Computed values

At the HSE06 level, substitutional bismuth on the antimony site (site 1 of 2) in monoclinic Y₈Sb₃Te₄ in C2/m (1 in 6) (remark: doubtful: it includes the strain energy of another functional's geometry) shows a ΔE_sub of 0.69 eV.
At the HSE06 level, substitutional nitrogen on the oxygen site (5-fold site) in cubic Mg₆FeO₈ in Fm3̄m (1 in 16) shows an average DOS within approximately ±0.4 eV of the Fermi level of 0.000 states/eV per atom, a total spin moment m_s of the cell of 5 Bohr magnetons and a largest local magnetic moment (spin contribution) of 2.518 Bohr magnetons.
At the PBEsol level, the (010) surface of Ca2FeReO6 in P21/c (8.3 Å film) (remark: doubtful) shows an average DOS within approximately ±0.2 eV of the Fermi level of 0.248 states/eV per atom and a spin polarisation of the electronic states near the Fermi level of -94.37 %.
At the vdW-DF2 level, monoclinic Pd₈SbSe₂ in C2/m (remark: doubtful: it includes the strain energy of another functional's geometry) shows a formation enthalpy of 0.05 eV per atom.
According to SCAN, monoclinic KMgSbBr₄Cl₂ in C2 has a mixing energy relative to KMgSbCl₆ and KMgSbBr₆ in the P312 structure of -0.605 meV per atom.
According to r2SCAN, the (112̄0) facet of rhombohedral Sc₄Au₂CuGa in R3̄m (7.0 Å film) has an average DOS within approximately ±0.2 eV of the Fermi level of 0.684 states/eV per atom.
According to N12, neutral carbon at an interstitial site in orthorhombic Ta₆Mo₅Co in Immm (24-atom cell, from the pure elements) (remark: doubtful: it includes the strain energy of another functional's geometry) has an energy of formation of -0.09 eV.
According to HSE06, the (001) facet of tetragonal K₄InBr₅ in I4/m (13.1 Å film) has a calculated energy band gap of 4.32 eV.
According to PBEsol+D3, a free-standing 2D crystal of CdCl2-type cadmium(II) bromide (5 layers) has a conduction band minimum below the vacuum level of 4.49 eV.
At the r2SCAN+SOC level, the (001) facet of tetragonal LaZr₈ in I4/mmm (9.0 Å film) shows a surface formation energy of 1.36 J m⁻².
According to HSE06, substitutional titanium on the niobium site in tetragonal NbCoAl in I4mm (1 in 9) has an average DOS within approximately ±0.4 eV of the Fermi level of 0.345 states/eV per atom, a spin polarisation of the electronic states near the Fermi level of -8.28 %, a total spin moment m_s of the cell of 14.95 Bohr magnetons and a largest local magnetic moment (spin contribution) of 1.734 Bohr magnetons.
According to PBEsol, the (101̄0) facet of trigonal TaMoAs₂ in P3̄m1 (8.6 Å film) has a surface formation energy of 1.67 J m⁻².
At the PBEsol level, the (111) facet of cubic Co₃Ni in Pm3̄m (10.0 Å film) shows a magnetic moment per atom of 1.43 μ_B/atom.
According to optB88-vdW, the (100) facet of orthorhombic Rh₃In in Pmmn (9.0 Å film) has an E_vac − E_F of 4.76 eV.
According to PBEsol, LiSrHTa2O7 in Ama2 has a formation enthalpy of -2.71 eV per atom.
At the PET-OMat-S (machine-learned potential) level, rhombohedral AuBi₂Te in R3̄m shows a formation enthalpy of -0.06 eV per atom.
At the PBEsol level, rhombohedral PdCu₂Sn₄ in R3̄m shows a frequency of the lowest Γ-point optical mode (negative values denote imaginary frequencies) of 59.25 cm⁻¹.
According to PBEsol, Zn substituting for Ru in hcp Ru in P63/mmc (1 in 36) has a ΔE_sub of 0.56 eV.
At the r2SCAN level, monoclinic Ni₃MoAl₂B₄ in Cm shows an average DOS within approximately ±0.4 eV of the Fermi level of 0.295 states/eV per atom and a mixing energy relative to Ni₂AlB₂ and Mo₂AlB₂ in the Cmmm structure of 68.97 meV per atom.
At the BEEF-vdW level, the (101̄1) facet of rhombohedral Sc₂C (discandium carbide) in R3̄m (14.1 Å film) shows an E_vac − E_F of 3.08 eV.
According to r2SCAN, neutral antisite tin on the copper sublattice in tetragonal Pd₂CuSn in P4/mmm (32-atom cell) has an average displacement of first-nearest-neighbor atoms away from the defect site of 0.055 Å and a max. displacement of host atoms of 0.176 Å.
At the HSE06+D3(BJ) level, a free-standing 2D crystal of orthorhombic WSSe in Pmma (2 layers) shows a conduction band minimum below the vacuum level of 3.69 eV.
According to SOGGA, orthorhombic Ba₃SrO₈ in Immm has a calculated energy band gap of 2.13 eV.
At the r2SCAN level, a slab model of the (101̄0) surface of Mg₆La₂Ge₃ (about 7 Å thick (on the ordered crystal's own axes)) shows an E_vac − E_F of 3.69 eV.